bixbyite In2O3, nitrogen–vacancy complex (N_O–v_O), N↑ − N↓ equivalent to 1 μB at q = +2 and 0 μB at q = +1, higher-lying local minimum at q = +2 by HISS (remark: one charge is never the lowest (negative U); the host also self-traps holes; such values missed their lab check) → vertical emission energy for radiative capture of a hole by the defect in charge state +1 0.38 eV, E_opt (vertical), hole photoionization to the valence band from charge +2 2.83 eV
zinc blende CdTe, osmium at the cadmium position (Os_Cd), overall spin moment 1 μB when the defect charge is +1, 2 μB when it is 0 by r²SCAN (remark: the spin is unsure; such energies were too low in their lab check) → classical (Franck-Condon) emission energy for radiative electron capture at charge +1 0.21 eV, vertical optical ionization energy, electron to the conduction band, initial charge state 0 0.64 eV, vertical emission energy for radiative capture of a hole by the defect in charge state 0 0.53 eV, E_opt (vertical), hole photoionization to the valence band from charge +1 0.96 eV
cubic GaP, platinum at the gallium position (Pt_Ga), overall spin moment 0 μB when the defect charge is -1, 1 μB when it is -2 by HISS (remark: the spin is unsure; a lower electronic state was found; such values missed their lab check) → classical (Franck-Condon) emission energy for radiative electron capture at charge -1 0.62 eV, vertical optical ionization energy, electron to the conduction band, initial charge state -2 1.21 eV, vertical emission energy for radiative capture of a hole by the defect in charge state -2 1.33 eV, E_opt (vertical), hole photoionization to the valence band from charge -1 1.92 eV
α-quartz SiO2 (#154), zirconium–vacancy complex (Zr_Si–v_O), overall spin moment 1 μB when the defect charge is +1, 0 μB when it is 0 by r²SCAN (remark: one charge is never the lowest (negative U); such energies were too low in their lab check) → classical (Franck-Condon) emission energy for radiative electron capture at charge +1 3.13 eV, vertical optical ionization energy, electron to the conduction band, initial charge state 0 5.99 eV, vertical emission energy for radiative capture of a hole by the defect in charge state 0 0.62 eV, E_opt (vertical), hole photoionization to the valence band from charge +1 3.48 eV